Crystal & Symmetry & Case & Method & Remark & Result \\
\hline
perovskite SrHfO3 & - & (001) film at +2% biaxial strain, space group Pnma, pseudocubic axes a ≤ b & r²SCAN+rVV10 & not checked against measurements & a-axis lattice constant 4.157 Å; length of lattice vector b 4.157 Å; unit-cell edge length c 4.026 Å; volume per formula unit 69.56 Å^3; mean interoctahedral B–X–B bond angle 158.6 deg \\
fluorinated m-HfO₂(1̄11), F areal density 18.3 × 10¹⁴ cm⁻² & - & ligand transfer F* + SiCl2(CH3)2 → Cl* + SiFCl(CH3)2, which hands Cl to a top Hf atom (originally bonded to 5 F and 3 O), simulation cell with a 1.31 nm² cross-section parallel to the surface & rev-vdW-DF2//r²SCAN+rVV10 & not checked against measurements; the ligand ends on another atom; the starting site has a lower form; the surface is metastable, as it has a lower form & energy change of reaction, separated reactants to products after desorption 0.02 eV \\
the reaction TaH3Cp2* + H* → TaH3(Cp)* + CpH* on Si-terminated TaSi2(10-12) & - & - & RPBE//rev-vdW-DF2 & this method puts whole depositions too far uphill; the surface itself rearranges & surface reaction energy ΔE, each adsorbate in its own cell -0.75 eV \\
amorphous GaZnO_x (Ga/Zn = 5/1) & - & O atom (bonded to 3 Ga at 1.90 to 1.98 Å), undefected host, quenched structure no. 2 & LAK on r²SCAN geometries & such values missed their lab check; a learned potential made the glass & C_Q(¹⁷O) 5.62 MHz \\
the gas-phase reaction Pb(OiPr)2 → PbH(OiPr) + Me2CO & - & - & PBE0-D3(BJ) & not checked against measurements; the saddle lies below the separated products & single-step enthalpy barrier at 298 K 89.8 kJ mol⁻¹; one-step activation entropy at 298 K and 1 bar -9 J/(mol K) \\
gas-phase reaction BH2Br → BH2 + Br & - & - & RPBE//PBE0-D3(BJ) & not checked against measurements & ΔHr(T = 298 K) 423.0 kJ mol⁻¹ \\
N out-diffusion at the Rh(111) surface & - & 1.8 × 10¹⁴ N atoms/cm², migration from the most favorable site 2.15–4.3 Å deep to the most favorable one no deeper than 2.15 Å & RPBE + harmonic transition-state theory on rescaled rev-vdW-DF2 geometries and vibrations & - & log₁₀(k/s⁻¹) at 200 °C -4.2; log₁₀(k/s⁻¹) at 300 °C -1.2; log₁₀(k/s⁻¹) at 400 °C 0.8 \\
amorphous SiOCN network in which 11% of the atoms are hydrogen (simulation cell Si₄₀O₄₀N₁₈C₁₀H₁₄) & - & reaction Si-N + NH3 → Si-NH2 + H-N of one molecule with one Si-N bond, at one 1.75 Å bond picked for a low transition state and for a low product, with the attacked Si bonded to 2 O and 2 N, and the leaving N to 3 Si at angles of 125° and 126° to the bond & r²SCAN on r²SCAN+rVV10 geometries & the same calculation in r2SCAN+rVV10 missed its lab check on reaction energies; the glass is a bond-switching model & ΔE_rxn (vs. free molecule + empty glass, negative = favourable) -0.83 eV \\
clean Pd(111) surface & - & etch step CHF3(g) → CHF2 (on 1 Pd) + F (on 3 Pd) (CHF3 breaking its C-F bond), simulation cell with a 1.05 nm² cross-section parallel to the surface & r²SCAN+rVV10 & r2SCAN+rVV10's magnetism here may be an artefact & ZPVE correction to the activation barrier from the adsorbed state -0.16 eV; zero-point energy correction to the transition-state energy, relative to the separated reactants -0.16 eV; zero-point correction to the adsorption energy before reaction 0 eV; difference in zero-point vibrational energy between the product and the separated reactants -0.08 eV \\
gas-phase silylation reaction CoCl₂ + SiH₄ → Co(SiH₃)Cl + HCl & - & - & r²SCAN-D4//ωB97X-D3(BJ) & not checked against measurements; the saddle lies below the separated products & enthalpy of activation at 298 K relative to the separated reactants on the quartet path 101.9 kJ mol⁻¹ \\
wurtzite GaN & P63mc & Li on Ga's site, charge -1, spin 1/2, about C3v symmetry, nucleus: N with 3 Ga at 1.88 to 1.90 Å and 1 Li at 1.96 Å, 3.44 Å from the atom with the most spin, mean of 3 alike & HSE06 & - & ¹⁴N isotropic hyperfine coupling constant 1.95 MHz; ¹⁴N dipolar HFCC A_dip (A∥ = A_iso + 2A_dip) 1.24 MHz; ¹⁴N NQCC -2.03 MHz; EFG asymmetry (Vxx − Vyy)/Vzz 0.14; spin density integrated over the atom's Voronoi cell 0.021 electrons; s-orbital spin population in the atom's PAW sphere 0.001 electrons \\
AlEt3 adsorbed on Mo(110), with half a layer of O in threefold hollows (2×1) & - & non-dissociative adsorption, θ = 0.89 nm⁻² & r²SCAN+rVV10 & not checked against measurements; counts from the monomer, though the vapour can be largely dimers; at best metastable, as a reacted form is lower in r2SCAN+rVV10 & E_ads (negative for stable adsorption) -1.83 eV \\
amorphous indium gallium zinc oxide with an atomic ratio of In:Ga:Zn = 2:2:1 & - & O atom (bonded to 2 In and 2 Ga; 3.56 Å from the defect) at interstitial H (charge +1; as a hydroxyl; nearest metals Ga at 2.4 Å, Zn at 2.5 Å, Ga at 2.5 Å, Ga at 2.8 Å and In at 2.9 Å) & r2SCAN & not checked against measurements; a learned potential made the glass; includes a lasting rearrangement of the glass; without the cell's charged background, about 0.2 eV higher per unit of positive charge; with the core hole its sign may differ & O 1s BE shift (initial state only) vs. mean O BE of the defect-free film 0.93 eV; defect-induced initial-state shift in the O 1s binding energy of the same atom -0.07 eV \\
a shorted capacitor of tetragonal (P4mm) KNbO3 (001) between SrO-ended SrRuO3(001) electrodes & - & 17 cation planes thick, ending in NbO2, cubic perovskite SrRuO3 strained to fit the film, abrupt single-domain model & LDA on r²SCAN+rVV10 geometries & the same calculation in r2SCAN+rVV10 missed its lab check; carriers spilled into the film in r2SCAN+rVV10, so barriers and fields reflect a pinned band edge, not the interface; includes any change in the interface's bonding & electron barrier change ΔΦn upon polarization switching (away from the electrode minus toward it) 0.52 eV \\
reaction in water with NH₃ and Si(OH)₃(OSiF(OH)₂) as reactants and SiF(OH)₂(NH₂) and Si(OH)₄ as products & - & pure water as a continuum only, non-dissociated solutes at 1 mol/L & DLPNO-CCSD(T)/CBS//B3LYP-D4 plus ωB97M-V/SMD solvation & checked against only a few measurements & ΔG at 25 °C 45.6 kJ mol⁻¹ \\
tetragonal (P42/nmc) Hf0.5Zr0.5O2 with Ti on 6.25% of the cation sites & - & clamped to the polar phase's (001) plane at -2% biaxial strain, in its own lowest orientation, one quasi-random Hf15Zr15Ti2O64 cell & PBEsol & not checked against measurements & average high-frequency dielectric constant ε∞ 5.50 \\